| Formula | Symmetry | Case | Functional | Remark | Result | lab value |
|---|---|---|---|---|---|---|
| O6 Rb1 Sc1 Se2 | No. 186 | substitutional chlorine on the oxygen site (ClO) (4-fold site), site fraction 1/24 | r2SCAN meta-GGA | - | substitutional energy 1.7 eV | - |
| Ca3 N2 | No. 12 | substitutional carbon on the nitrogen site (CN) (site 2 of 3), site fraction 1/12 | DD-r2SCANH | - | computed max. energy gap near E$_F$ 2.143 eV; computed occupied-unoccupied gap 2.143 eV; total spin moment per cell 1 Bohr magnetons; max. atomic spin moment m$_s$ 0.680 Bohr magnetons | undoped Ca3 N2 (α, anti-bixbyite, Ia-3): band gap 1.55 eV |
| Pd9 Ta1 Y2 | No. 123 | neutral palladium-site vacancy (VPd) (site 4 of 4), 24-atom cell, chemical potentials of the pure elements | HSE06 hybrid DFT | doubtful: it includes the strain energy of another functional's geometry | formation enthalpy 2.5 eV | - |
| KNCO | R3m | Si substituting for N, 1 in 16 | BEEF-vdW | doubtful: it includes the strain energy of another functional's geometry | substitutional energy 4.2 eV | - |
| Ru3OsP2O10 | C2/m | - | r2SCAN meta-GGA | - | formation energy per atom -1.4 eV atom⁻¹ | - |
| Se2 V1 | - | two-dimensional (2D) nanosheet | DFT (PBEsol) | - | E$_{vac}$ − E$_F$ 5.5 eV | - |
| S1 Se2 Sr3 | No. 164 | (11$\bar{2}$0) facet, 8.7 Å slab | HSE06 hybrid DFT | - | computed lowest direct bandgap 2.849 eV | - |
| Au3 S4 Ta1 | No. 215 | - | r2SCAN meta-GGA | - | formation energy per atom -0.4 eV atom⁻¹ | - |
| Cu2 Ni1 Pd1 | No. 166 | (10$\bar{1}$0) facet, 5.2 Å slab | HSE06 hybrid DFT | doubtful: it includes the strain energy of another functional's geometry | surface formation energy 1.5 J m⁻² | - |
| Ge2 Te3 | No. 162 | - | DFT-LDA | - | formation energy per atom 0.0 eV atom⁻¹ | - |
| Al9 Mo2 Ni1 | No. 1 | neutral molybdenum on the aluminum site (MoAl) (site 5 of 5), periodic cell with 36 atoms | r2SCAN+rVV10 | - | density of states N(E) averaged over approximately E$_F$ ± 0.4 eV 0.452 states/eV per atom | - |
| In1 Mo1 O4 | No. 65 | (010) facet, 10.2 Å slab | GAM | - | max. atomic spin moment m$_s$ 0.977 Bohr magnetons | - |
| Co1 Nb5 Pt1 Ru5 | No. 44 | - | HISS | - | density of states N(E) averaged over approximately E$_F$ ± 0.4 eV 0.495 states/eV per atom | - |
| Ag2 As1 Se3 | No. 44 | (010) facet, 12.0 Å slab | DFT-LDA | - | E$_{vac}$ − E$_F$ 5.5 eV | - |
| As4 Co3 P4 Rh1 | No. 1 | - | DFT (PBEsol) | - | mean atomic volume 14 Å³/atom | - |
| Ge1 V7 | No. 139 | neutral germanium-site vacancy (v$_\text{Ge}$), germanium-rich, 32 atoms/cell | r2SCAN meta-GGA | - | formation enthalpy 4.2 eV | - |
| wolframite-type MgMoO4 | P2/c | - | DFT-LDA | doubtful: it includes the strain energy of another functional's geometry | formation energy per atom -2.5 eV atom⁻¹ | MgMoO4 (C2/m): formation enthalpy -329.9 kcal/mol (298 K) |
| L12 NbRh$_3$ | - | substitutional aluminum on the rhodium site (AlRh), 8.33% Al substitution | HSEsol | - | density of states N(E) averaged over approximately E$_F$ ± 0.4 eV 0.322 states/eV per atom | - |
| As4 Ca1 Co4 La1 | No. 123 | (101) facet, 11.1 Å slab | DFT (PBEsol) | - | surface formation energy 1.2 J m⁻² | - |
| Ti4Cu2O | Fd-3m | Li substituting for Cu, 1 in 8 | DFT (PBEsol) | - | density of states N(E) averaged over approximately E$_F$ ± 0.4 eV 0.882 states/eV per atom; spin polarisation of the electronic states near the Fermi level -3.37 %; total spin moment per cell 2.013 Bohr magnetons; max. atomic spin moment m$_s$ 0.127 Bohr magnetons | - |
| Ge1 Se12 Sn5 | No. 5 | - | DFT (PBEsol) | - | ρ 4.508 g/cm³; mean nearest-neighbor separation 2.497 Å; lattice constant a 13.28 Å; cell parameter along the b axis 7.317 Å; cell length c 13.90 Å; conventional unit-cell parameter β 118.3 degrees | - |
| Cl2 Co1 O8 | No. 148 | - | mBEEF | - | magnetic moment per atom 0.3 μ_B/atom | - |
| HfTiCrSi2 | Cmmm | - | DFT (PBEsol) | doubtful: the cell and its end members may not have kept one structure | formation energy referenced to the P4/mbm phases of Hf$_2$CrSi$_2$ and Ti$_2$CrSi$_2$ 10.90 meV atom⁻¹ | - |
| RuZnCd5 | Immm | - | DFT (PBEsol) | - | mean atomic volume 19 Å³/atom | - |